Simulation summary

Compound; Space group; Functional; Result
InSBr; P3m1; r2SCAN+rVV10; "average In Bader charge 1.44 e; average S Bader charge -0.88 e; average Br Bader charge -0.56 e"
Au3CsNa2Sb2; R-3m, no. 166; r2SCAN+rVV10; "average Cs Bader charge 0.68 e; average Na Bader charge 0.84 e; average Au Bader charge -0.52 e; average Sb Bader charge -0.40 e"
BaCINO; Pnma, no. 62; r2SCAN; "average Ba Bader charge 1.62 e; average C Bader charge 1.99 e; average O Bader charge -1.33 e; average N Bader charge -1.54 e; average I Bader charge -0.74 e"
AlMg2; P-62m, no. 189; r2SCAN; "average Mg Bader charge 1.39 e; average Al Bader charge -2.78 e"
Co6Nb2Ta5; R-3m, no. 166; r2SCAN; "average Ta Bader charge 0.66 e; average Nb Bader charge 0.67 e; average Co Bader charge -0.78 e"
Pt4Ti11Zn9; Cmmm, no. 65; r2SCAN; "average Ti Bader charge 1.23 e; average Pt Bader charge -1.74 e; average Zn Bader charge -0.73 e"
Y3Ir2In; P4/mmm; r2SCAN; "average Y Bader charge 1.63 e; average Ir Bader charge -1.89 e; average In Bader charge -1.10 e"
La3Pd7P4; C2/m; r2SCAN; "average La Bader charge 1.66 e; average Pd Bader charge -0.32 e; average P Bader charge -0.69 e"
K2NiO6Te; R3, no. 146; r2SCAN+U; "average K Bader charge 0.86 e; average Ni Bader charge 1.55 e; average Te Bader charge 3.36 e; average O Bader charge -1.11 e"
BaGaZn2; Amm2, no. 38; r2SCAN; "average Ba Bader charge 1.17 e; average Zn Bader charge -0.34 e; average Ga Bader charge -0.49 e"
Hf2Bi; I4/mmm; r2SCAN; "average Hf Bader charge 0.57 e; average Bi Bader charge -1.14 e"
GdYBr6; C2; r2SCAN+rVV10; "average Gd Bader charge 2.00 e; average Y Bader charge 2.09 e; average Br Bader charge -0.68 e"